Calculated properties

## amorphous SiO<sub>2</sub> surface with OH at an areal density of 4.1 nm⁻², V atom (in ClOV; bonded to O and Cl, and to 2 O of the surface) of the adsorbed product of the step O-H* + O-VOCl2* → (O)2VOCl* + HCl (earlier: VOCl3 binds at O-H and loses Cl as HCl), coverage 0.69 per nm²
HSE06 ΔSCF on r²SCAN+rVV10 geometries results
remark: not checked against measurements; one small patch, and a learned potential made the glass; the surface is metastable, as it has a lower form; the product may have lower forms; less sure, as electrons probably drifted into a level that the hole pulls down; less sure for a transition metal in a compound
V 2p3/2 XPS chemical shift with respect to V bound to O and 3 Cl in gas-phase VOCl<sub>3</sub>: -0.28 eV